Computed values

## α-cristobalite SiO₂ (101) slab, NH₂ coverage 4.9 nm⁻², etch step (*O)3SiF + HF(g) + H2O(g) → (*O)2SiF2 + *OH + H2O(g) (HF breaking the Si-O back bond, with H2O as the proton's relay), 1.63 nm² surface cell
transition-state theory on RPBE//r2SCAN+rVV10 results
remark: r2SCAN+rVV10 missed its lab check on barriers; a proton is already shared or passed in the adsorbed state; other bonds change too; the surface is metastable, as it has a lower form
log10(k/s⁻¹) for barrier crossing from the adsorbed state at 25 °C: -13.6
log10(k/s⁻¹) for barrier crossing from the adsorbed state at 250 °C: -2.4
log10(k/s⁻¹) for barrier crossing from the adsorbed state at 600 °C: 3.5

## otherwise hydrogen-terminated Si(110) surface, reaction SiCl4(g) → SiCl3* + Cl* (dissociative adsorption) at two top atoms that face each other across a trough (bare Si and bare Si), 1.25 nm² surface cell
transition-state theory on r2SCAN+rVV10 results
remark: this method missed its lab check on barriers
log10(k/s⁻¹) from the adsorbed state at 800 °C: 9.3

## β-Si₃N₄(0001) with a mixed termination of 6.0 NH₂ nm⁻² and 6.0 NH nm⁻², etch step (*N)2(*NH)Si(CH3) + HF(g) + H2O(g) → (*N)2SiF(CH3)···*NH2 + H2O(g) (HF adding across the Si-N back bond (to *NH), with H2O as the proton's relay), 1.50 nm² surface cell
transition-state theory on r2SCAN+rVV10 results
remark: this method missed its lab check on barriers; a proton is already shared or passed in the adsorbed state; the products lie above the transition state
log10(k/s⁻¹) for barrier crossing from the adsorbed state at 25 °C: -11.6
log10(k/s⁻¹) for barrier crossing from the adsorbed state at 250 °C: -1.6
log10(k/s⁻¹) for barrier crossing from the adsorbed state at 600 °C: 3.6

## germanium (100)-(2×1) surface, dimer dangling bonds each saturated by one H, reaction Ge-H* + AlMe2(OiPr) → Ge-Me* + AlHMe(OiPr) (ligand's swap with surface hydrogen), 1.28 nm² surface cell
transition-state theory on ωB97M-V//r2SCAN+rVV10 results
remark: not checked against measurements
log10(k/s⁻¹) from the adsorbed state at 100 °C: -6.4
log10(k/s⁻¹) from the adsorbed state at 200 °C: -2.5
log10(k/s⁻¹) from the adsorbed state at 300 °C: 0.0
log10(k/s⁻¹) from the adsorbed state at 400 °C: 1.7

## (001)-oriented Si with an otherwise Cl-saturated 2×1 surface reconstruction, reaction I* + H* → HI(g) (recombinative desorption) at the two atoms of one dimer (Ge-I and Ge-H), 2.36 nm² supercell
transition-state theory on HSE06-D3(BJ)//r2SCAN+rVV10 with a ωB97M-V cluster correction results
remark: r2SCAN+rVV10 missed its lab check on barriers; the products lie above the transition state
log₁₀(k/s⁻¹) for barrier crossing at 400 °C: -0.2
log₁₀(k/s⁻¹) for barrier crossing at 600 °C: 2.9
log₁₀(k/s⁻¹) for barrier crossing at 800 °C: 4.9
log₁₀(k/s⁻¹) for barrier crossing at 1000 °C: 6.3